Computed values

NiCuIn (F-43m) was studied in DFT-PBEsol, where its E_f equals 0.14 eV per atom.